InBPSb (11$\bar{2}$0) (P3m1), t$_{film}$ = 3.9 Å; DFT-PBEsol; mean nearest-neighbor separation: 2.111 Å; height difference between the highest and lowest nuclei in the film: 2.505 Å; separation of the closest pair of atoms: 1.869 Å
LaZrBr2 (R3m); PBE+D3(BJ); computed band gap: 0.00 eV
fcc Ni (111), t$_{film}$ = 13.8 Å; DFT (LDA); average DOS within approximately ±0.2 eV of the Fermi level: 1.742 states/eV per atom; spin polarization near the Fermi level: -78.45 %; largest local magnetic moment (spin contribution): 0.606 μ_B
HfSnSiGeO$_8$ (I$\bar{4}$m2), neutral hydrogen interstitial defect, 24-atom supercell, elemental reference states; DFT-PBEsol; defect formation energy: 1.11 eV
ordered Mg$_{0.8}$Zn$_{0.2}$O (001) (Immm), t$_{film}$ = 22.1 Å; PBEsol+D3(BJ); ionization potential (IP): 4.29 eV
MnSnO$_3$ (R3c); rigid-ion Morse (force field) (remark: not the ground state); elastic stiffness coefficient c$_{44}$: 99.31 GPa; Hill-averaged Poisson ratio: 0.270; v$_L$ (polycrystal): 6.784 km s⁻¹; aggregate shear-wave velocity V$_S$: 3.807 km s⁻¹; elastic Debye temperature θ$_D$: 553.9 K
AgAl5 (C2/m), (100) surface, 7.0 Å film; EAM (force field); surface formation energy: 0.98 J/m²
ordered AlP$_{0.5}$As$_{0.5}$ (11$\bar{2}$0) (R3m), t$_{film}$ = 17.7 Å; PW91; computed lowest direct band-gap energy E$_{dir}$: 1.447 eV
YScFe4 (F-43m), neutral Y vacancy, 24-atom cell; DFT-PBE; average DOS within approximately ±0.4 eV of the Fermi level: 1.015 states/eV per atom; spin polarization near the Fermi level: -17.37 %; total spin moment m$_s$ of the cell: 22.29 μ_B; largest local magnetic moment (spin contribution): 1.823 μ_B
SnPtSe$_4$ (P2/m), freestanding sheet, 1-layer; DFT (LDA); EA: 4.86 eV
NiAg2Cu3 (C2/m), (100) surface, 11.9 Å film; DFT-PBEsol; average DOS within approximately ±0.2 eV of the Fermi level: 0.524 states/eV per atom
Sb$_2$SeTe$_2$ (R3m), freestanding sheet, 1-layer; PBE+D3(BJ) (remark: doubtful); ionization potential (IP): 5.40 eV
gray As (R-3m), sheet, 2 layers; hybrid DFT (HSE06); computed lowest direct band-gap energy E$_{dir}$: 1.049 eV [measured: bulk As (orthorhombic, Cmce): band gap 0.3 eV (approximate, electrical gap, conductivity vs temperature)]
InSbSTe$_2$ (R3m); PBE+D3(BJ); lattice parameter a: 4.192 Å; c lattice constant: 27.66 Å
WSi2 (Fmmm); DFT-PBE; lattice parameter a: 4.566 Å; cell parameter along the b axis: 4.568 Å; c lattice constant: 7.868 Å; mass density: 9.713 g/cc; mean nearest-neighbor separation: 2.612 Å; avg. distance from W to its 10 NNs: 2.629 Å [measured: WSi2 (I4/mmm): density 9.8 g/cm³]
BiSb$_3$Se$_2$Te$_4$ (Cm), freestanding sheet, 2L; HSE06@PBE (remark: doubtful); EA: 4.21 eV